the (010) orthorhombic Hg3SeTe2 surface in Imm2, no. 44 (20.3-Å-thick slab) was studied in DFT-HSE06, where its calculated smallest direct gap equals 0.461 eV.

Within HSE12, the (010) triclinic KBr3 surface in P-1, no. 2 (12.3-Å-thick slab) is found to have a calculated smallest direct gap of 2.022 eV.

A two-dimensional (2D) nanosheet of monoclinic CuTeSeCl in P2_1/c, no. 14 (2 monolayers) was studied in HSE06+D3, where its calculated smallest direct gap equals 2.072 eV.

Within WC, tetragonal RbLi2F3 in I4/mmm, no. 139 is found to have a calculated smallest direct gap of 7.172 eV.